Computed values

Task: estimate the MACE-MPA-0 (machine-learned potential) result for Ni2CuAl3 (Cmmm).
Answer: bulk modulus 158 GPa